Crystal, Space group, Theory, Remark, Highest phonon wavenumber at q = 0 (without LO–TO splitting) [cm-1]
Pt2NI, P-4m2, PET-OMAD-S (machine-learned potential), doubtful: it relaxed to a cell whose proportions differ from the given one's by over 8%; without LO-TO splitting, 629